DFT results

crystal  case  method  Sn–O(ligand) distance (mean) [angstrom]  average Sn–O(hydroxide) bond length [angstrom]  ⟨r(Sn–OH2)⟩ [angstrom]  number of solute–outer water hydrogen bonds with the solute as donor  count of accepted hydrogen bonds from outer-sphere water
aqueous-phase [Sn(H3SiO4)2(OH)2(H2O)2]  octahedral, singlet, ligand bound by 2 O, protonated at O ×6; ligand, in any protonation state: silicate  B3LYP-D4/C-PCM with 12 explicit outer waters  2.040  2.034  2.191  9  5